DFT results

| crystal | space group | case | measured | method | result |
|---|---|---|---|---|---|
| Sn2Si4C3Ge3 | P3m1 | at 1 GPa | - | LDA | N(E) within ~0.4 eV of EF 0.268 states/eV per atom |
| B2 FeCo | Pm-3m | +2% biaxial strain in the (001) plane | unstrained FeCo (CuZn type, Pm-3m): saturation moment per atom 2.35 μB (0 K, ordered state) | PBE | magnetization M 2.26 μB per atom |